Simulation summary

Crystal & Symmetry & System & Functional & Remark & Result & lab value \\
\hline
monoclinic hafnium dioxide & - & - & DFT (PBE) & doubtful: it includes the strain energy of another functional's geometry & formation energy -3.6 eV per atom & formation enthalpy = -1144.7 kJ/mol (monoclinic, 298 K) \\
CHfN₂Ti₂ & I4/mmm & (110) facet, 6.6 Å thick film & DFT (PBE) & - & density of states within about 0.2 eV of the Fermi level 0.291 states/eV per atom & - \\
SSe₃SnTi & Pm & - & r2SCAN+D3(BJ) & - & mean spacing of the layers 6.027 Å & - \\
C₅GeSi₈Sn₂ & P3m1 & - & DFT (r2SCAN) & - & volume 15 Å³ per atom & - \\
GeSiO4 & Cmmm & N substituting for O (next to 2 Ge and 1 Si), 1 in 16 & PBE+D3(BJ) & doubtful: it includes the strain energy of another functional's geometry & substitution energy 4.3 eV & - \\
ordered ZrSi₀.₅Ge₀.₅ & P2₁/m & (010) facet, 5.8 Å thick film & PW91 & doubtful: it includes the strain energy of another functional's geometry & surface energy 1.7 J/m² & - \\
CaGe₂Mn₂ & I4/mmm & (100) facet, 7.9 Å thick film & DFT-LDA & - & net magnetic moment 1.0 μB per atom & - \\
HfZrS4 & P21/m & sheet, 1 layer & vdW-DF & doubtful & mean electron effective mass 0.48 electron masses & - \\